Simulation summary

crystal  space group  system  method  remark  highest phonon wavenumber at q = 0 (without LO–TO splitting) [cm^-1]
Cd$_{3}$SeTe$_{2}$  P3m1, No. 156  at 4.5 gigapascals  bond-order (force field)  without LO-TO splitting  240